Simulation summary

formula & symmetry & functional & result & lab value \\
\hline
silver lead iodide AgPbI$_3$ & P$\bar{3}$1m, No. 162 & r²SCAN+rVV10 & density 6.00 g/cm³; cohesive energy 2.65 eV/atom & - \\
Mn$_{12}$Ge$_4$N$_3$ & P4/m, No. 83 & r2SCAN & density 6.68 g/cm³; energy above competing phases 10 meV/atom; cohesive energy 3.95 eV/atom; states at Fermi level 0.41 per eV per atom & - \\
vanadium oxide V$_2$O$_5$ & Cmcm, No. 63 & r²SCAN+rVV10 & formation energy -2.45 eV per atom & V2O5 (Pmmn): formation enthalpy = -2.2969 eV/atom (298 K) \\
tungsten boride W$_3$B$_{16}$ & P3m1, No. 156 & PBE & formation energy 0.11 eV per atom & - \\